Simulation summary

Task: estimate the GFN1-xTB (tight binding) result for ordered Ge$_{0.125}$Sn$_{0.875}$ [#215].
Answer: volume 33 Å³ per atom